We ran DFT (PBE) on Fe2P-type dimanganese phosphide in No. 189 (lattice parameters set to Ru2P values) and found that its magnetic moment is 1.6 Bohr magnetons per atom.